DFT results

compound  case  functional  remark  isotropic ¹⁷⁷Hf hyperfine coupling a [MHz]  axial ¹⁷⁷Hf hyperfine coupling b (A∥ = a + 2b) [MHz]
baddeleyite-type HfO₂  O-site vacancy adjacent to W substituting for Hf (V_O–W_Hf), charge +1, spin 1/2, on the O site with 4 Hf at a mean 2.20 Å, about C1 symmetry, nucleus: Hf with 7 O at 2.04 to 2.23 Å, 3.38 Å from the atom with the most spin  DD-PBE0 on HSE06 geometries  hardly checked against measurements for such a metal; the isotropic part lacks core polarization  23.9  0.65